Computed values

## I adatom overlayer on W(110), surface cell area 1.14 nm²
RPBE//rev-vdW-DF2 results
mean formation energy per adsorbate (6.1 per nm², against I2(g)): -1.69 eV
mean formation energy per adsorbate (7.0 per nm², against I2(g)): -1.56 eV
mean formation energy per adsorbate (7.9 per nm², against I2(g)): -1.32 eV

## the gas-phase dissociation GeN → Ge + N, parent molecule: germanium mononitride
r²SCAN-D4//ωB97X-D3(BJ) results
remark: not checked against measurements; an atom's spin-orbit lowering may be too small
bond dissociation energy at 0 K: 3.50 eV

## low-density amorphous InGaZnO4 (5.24 g/cm³), O atom (bonded to 2 In and 1 Ga at 1.83 to 2.19 Å), quenched structure 4, no defects
HSE06 on r²SCAN geometries results
remark: such values missed their lab check; a learned potential made the glass
quadrupole coupling C_Q of ¹⁷O: 3.44 MHz

## stannic oxide (SnO2) (P42/mnm), slip along [110] on the (001) plane, cut between adjacent atomic planes with a spacing of 1.60 Å
HSE06 on r²SCAN geometries results
remark: not checked against measurements; a relaxation didn't converge; the crystal came apart on this path, so it's no barrier to slip
unstable stacking fault energy (relaxed only along the normal): 4744 mJ/m²